Formula & System & Theory & Remark & Lu substitution energy, bixbyite-structure Lu$_{2}$O$_{3}$ consumed and monoclinic ZrO$_{2}$ produced [eV per Lu] & Change in vacuum-level offset upon doping (face nearer the dopants minus far face) [eV] \\
\hline
free-standing ($\bar{1}$11) slab of monoclinic (P21/c) ZrO$_{2}$ with 6 cation layers & no surface passivation, Lu incorporated on Zr sites of the uppermost cation layer, 2 per 44 Å² cell along with 1 oxygen vacancy & LDA on r²SCAN+rVV10 geometries & not checked against measurements & -0.086 & -0.76 \\